The reaction LaI3* → La vacancy + LaI3(g) at a top La atom (originally bonded to 9 F) on LaF3(0001) (1.33 nm² cell) was studied in ωB97M-V//r²SCAN+rVV10 (remark: not checked against measurements), where its E_des of the etch product equals 7.36 eV.
Within r²SCAN+rVV10, F_ad on free-standing ML 2H-WSe2 is found to have a lowest-energy charge state for a mid-gap Fermi level of -1 e.